[r2SCAN ΔSCF on r2SCAN+rVV10 geometries] am-SiO2 with a surface OH concentration of 4.1 per nm², C atom (in a molecule with no bond to the surface; bonded to 3 H and C; one of 3 alike) of intact adsorbed dicobalt hexacarbonyl tert-butylacetylene, coverage 0.69 per nm² (remark: not checked against measurements; one small patch, and a learned potential made the glass; the surface is metastable, as it has a lower form): core-level C 1s binding-energy shift (relative to C bonded to 3 H and C in gaseous CCTBA) = -1.20 eV, initial-state part of the C 1s shift (relative to C bonded to 3 H and C in gaseous CCTBA) = -0.35 eV, final-state (screening) part of the C 1s shift (relative to C bonded to 3 H and C in gaseous CCTBA) = -0.85 eV